| Crystal | Space group | Case | Theory | Seebeck coefficient at 300 K and a carrier concentration of 1e+18 cm⁻³ [uV/K] | Seebeck coefficient at 300 K and a carrier concentration of 1e+19 cm⁻³ [uV/K] | Seebeck coefficient at 300 K and a carrier concentration of 1e+20 cm⁻³ [uV/K] |
|---|---|---|---|---|---|---|
| Ca2 O3 Zn1 | #36 | free carriers (electrons) | HSE06 with spin–orbit coupling | -381 | -193 | -58 |